## lithium monoboride (No. 194), on the lattice of IrB
SOGGA results
near-Fermi-level density of states (DOS, window half-width ≈ 0.2 eV): 0.418 states/eV per atom
mean Fermi velocity ⟨vF⟩: 5.715 10⁵ m/s

## Co4Ti3Fe (Im-3m)
DFT (PBEsol) results
lowest q = 0 optical phonon frequency ν_opt (minus sign if imaginary): 63.70 cm⁻¹

## ordered AuBr0.5I0.5 (No. 113), +1% uniaxial strain along [110], other dimensions held
DFT (r2SCAN) results
calculated minimum vertical band gap: 1.914 eV

## sodium yttrium fluoride (No. 123)
G0W0+BSE results
binding energy of the lowest zero-momentum exciton: 2.120 eV
optical gap (lowest bright exciton): 9.368 eV
RI at 589 nm (incl. excitons): 1.510

## Sb2O3 (P21/c)
rVV10 results
lowest q = 0 optical phonon frequency ν_opt (minus sign if imaginary): 35.10 cm⁻¹

## Pb4S3O (No. 6)
rVV10 results
calculated band gap: 0.19 eV

## ZnIn2SiN4 (No. 121)
DFT (PBEsol) results
remark: doubtful
mean clamped-ion dielectric constant: 6.692
orientationally averaged refractive index in the long-wavelength limit: 2.587

## B1 indium arsenide, +2% biaxial strain in the (001) plane
DFT (PBEsol) results
near-Fermi-level density of states (DOS, window half-width ≈ 0.2 eV): 0.592 states/eV per atom
mean Fermi velocity ⟨vF⟩: 8.163 10⁵ m/s
elastic strain energy: 9.200 meV atom⁻¹
average in-plane stress (tensile positive): 3.006 GPa

## Pt2CoNiCu2Al4 (No. 8)
DFT (r2SCAN) results
calculated band gap: 0.00 eV

## Ta2CoAl3 (No. 166), at 2.5 GPa
DFT (PBEsol) results
remark: doubtful
Drude ħω_p (c-axis component): 3.755 eV

## MgLaSn (No. 194)
SevenNet-0 (machine-learned potential) results
lowest q = 0 optical phonon frequency ν_opt (minus sign if imaginary): -68.40 cm⁻¹

## Ag2Ga2SeSTe2 (P1)
MS-PBEl results
cell volume per atom: 27.0 Å3/atom

## Ti6W3Ni2Pd (Immm)
EAM (force field) results
VRH shear modulus G: 50.09 GPa
polycrystalline Young's modulus (Hill): 136.5 GPa
frequency of the highest optical mode at Γ in the computed cell: 277.1 cm⁻¹
alloy formation enthalpy from the Fm-3m parent compounds Ti2WNi and Ti2WPd: 2.337 meV atom⁻¹
Poisson's ratio (Voigt–Reuss–Hill average): 0.362
longitudinal wave speed cL in a polycrystal: 5.057 km s⁻¹

## LaIrSi (P4/nmm)
PET-OMat-S (machine-learned potential) results
lowest q = 0 optical phonon frequency ν_opt (minus sign if imaginary): 97.11 cm⁻¹

## Zr6C5 (No. 12)
MACE-MPA-0 (machine-learned potential) results
cell volume per atom: 14.4 Å3/atom

## Ga2AlAsSb2 (No. 156)
MS-PBEl results
cell volume per atom: 27.5 Å3/atom